First-principles data

At the rev-vdW-DF2 level, the dissociation step *CNH → *NH + *C on the Al-terminated (10-11) facet of Ni2Al3 (remark: this method missed its lab check) shows a transition-state energy relative to the adsorbed reactant of 1.01 eV.

At the optB88-vdW//rev-vdW-DF2 level, the dissociation of adsorbed SiClI to adsorbed SiCl and I on Sc/Si-terminated ScSi(010) (unit cell with c < a < b) (remark: the same calculation in rev-vdW-DF2 missed its lab check) shows a transition-state energy relative to the adsorbed reactant of 0.20 eV.

At the RPBE//rev-vdW-DF2 level, the reaction Ru(C2H5)Cp(CO)2* → RuCp(CO)2* + C2H5* on Ru(0001) precovered with 7.5 NH per nm² (periodic surface cell of 1.59 square nanometres) (remark: the layer has a lower arrangement that the search missed; the reactant is unbound in this method, so this means little) shows a transition-state energy relative to the adsorbed reactant of 1.27 eV.

At the rev-vdW-DF2 level, MoF5(ads) → MoF4(ads) + F(ads) on Mo(110) at a H precoverage of 10.7 nm⁻² (periodic surface cell of 1.12 square nanometres) (remark: this method missed its lab check on clean surfaces' barriers; an adsorbed state may be short-lived) shows a transition-state energy relative to the adsorbed reactant of 0.19 eV.

At the rev-vdW-DF2 level, the bond-breaking step CH3CNCH2* → CH3C* + CH2N* on the Al/Cu-terminated (101) slab of θ-CuAl2 (remark: this method missed its lab check) shows a transition-state energy relative to the adsorbed reactant of 1.37 eV.

According to r2SCAN+rVV10//rev-vdW-DF2, CH3C(CH2)NH2* → CH2C(CH2)NH2* + H* on the Ni/Si-terminated NiSi(010) surface (lattice parameters b < a < c) (remark: the same calculation in rev-vdW-DF2 missed its lab check; a much lower path may exist) has a transition-state energy relative to the adsorbed reactant of 1.67 eV and an E_TS relative to the gas-phase reactant of -1.15 eV.

According to rev-vdW-DF2, the reaction AlI3* → AlI2* + I* on Al/Sc-terminated Al3Sc(111) precovered with 2.5 (MeCp) per nm² (periodic surface cell of 2.03 square nanometres) (remark: this method missed its lab check on clean surfaces' barriers; the surface itself rearranges; it may split as it lands; may include a further rebuilding of the surface) has a transition-state energy relative to the adsorbed reactant of 0.08 eV.

At the rev-vdW-DF2 level, the reaction Ti(CH3CH(CH3)O)3* → Ti(CH3CH(CH3)O)2* + CH3CH(CH3)O* on Si/Ti-terminated C54-TiSi2(131) (axes a < b < c) (remark: this method missed its lab check; the barrier may be too low, as DFT didn't follow the whole path) shows a transition-state energy relative to the adsorbed reactant of 1.35 eV.